Computed values

clean GaAs(110) slab, adsorbed product of the step Hf(NMe2)4 → Hf(NMe2)3* + NMe2*, 0.74 nm⁻² coverage by r2SCAN on r2SCAN+rVV10 geometries (remark: the product may have lower forms) → ΔVL on adsorption with respect to the adsorbate-free substrate -1.21 eV
hydroxylated m-HfO$_2$($\bar{1}$11) slab with 2.3 singly coordinated and 2.3 bridge-bonded OH groups per nm² of surface, intact adsorbed CF3COOH, 0.76 nm⁻² coverage by r2SCAN on r2SCAN+rVV10 geometries (remark: at best metastable, as a reacted form is lower; a bond of the surface opens) → ΔVL on adsorption with respect to the adsorbate-free substrate 0.41 eV
Si$_{0.5}$Ge$_{0.5}$(100)-2×1 with 1 ML of H (one on every dimer atom), reacted AlMe3 (split into C2H6Al (on Ge) and CH3 (on Si)), 0.82 nm⁻² coverage by r2SCAN on r2SCAN+rVV10 geometries (remark: one random arrangement of the alloy; other products may be lower) → ΔVL on adsorption with respect to the adsorbate-free substrate -0.17 eV
NH$_2$/NH-terminated β-Si$_3$N$_4$(0001) with 6.0 NH$_2$ nm⁻² and 6.0 NH nm⁻², reacted ClF3 (split into ClF2 (with no bond to the surface) and F (on N)), 0.67 nm⁻² coverage by r2SCAN on r2SCAN+rVV10 geometries (remark: other products may be lower) → ΔVL on adsorption with respect to the adsorbate-free substrate 1.29 eV